Calculated properties

[DFT (r2SCAN)] monoclinic Ba₂Sr₂AsSbI₂ (P2/m): formation energy = -1.72 eV/atom